formula	space group	system	functional	net magnetization [μB per atom]
tetragonal FeN2V	P-4m2	uniaxially strained by -2% along [100]	GGA-PBEsol	0.13